- orthorhombic NiHf2C in No. 63, (001) surface, 10.1 Å thick film: r²SCAN mean nearest-neighbour distance 2.288 Å, slab thickness d between the centres of the outermost atoms 8.961 Å, minimum distance between any two atoms 2.132 Å
- VCrFe2 in F-43m, Ru substituting for Fe (next to 4 Cr and 4 Fe), 25% Ru: PBEsol density of electronic states g(E) within roughly 0.4 eV on either side of the Fermi level 1.050 states/eV per atom, spin polarisation near the Fermi level 12.98 %, net spin magnetisation per cell 5.466 μ_B, maximum site-projected spin moment 2.106 μ_B
- Pb2Hg2SeS3 in P3m1: PET-MAD-S 1.6 (machine-learned potential) Hill-averaged shear modulus G_H 12.37 GPa, Young's modulus (Voigt–Reuss–Hill average) 33.90 GPa, C11 66.31 GPa, C12 31.28 GPa, C13 32.27 GPa, C33 68.46 GPa
- Sn2Ge3Se4Te in Cm, (010) surface, 4.1 Å film: r²SCAN+SOC (remark: doubtful: it includes the strain energy of another functional's geometry) surface formation energy 0.18 J/m2